Within PBEsol, Sn₃GeS₆Se₂ [No. 1] is found to have a mean electron effective mass of 0.28 electron masses.
chalcopyrite magnesium germanium diphosphide was studied in PBEsol, where its mean electron effective mass equals 0.35 electron masses.
Within r²SCAN, Mg2CdC3N6 [C2/m] is found to have a mean electron effective mass of 1.04 electron masses.
Within LDA+U, NaLiCu2O4 [P-1] (remark: doubtful: it relaxed to a cell whose proportions differ from the given one's by over 8%) is found to have a mean electron effective mass of 1.00 electron masses.
A 2D form of orthorhombic germanium(II) sulfide (2 layers) was studied in LDA (remark: doubtful), where its mean electron effective mass equals 0.27 electron masses.
Within PBEsol, YInGa₂Al₂N₆ [No. 8] is found to have a mean electron effective mass of 0.19 electron masses.
Within PBE, Mg₂SiGeN₄ [No. 7] is found to have a mean electron effective mass of 0.30 electron masses.
A 2D form of Bi₃SbSe₃Te₃ [No. 8] (1 layer) was studied in LDA, where its mean electron effective mass equals 0.10 electron masses.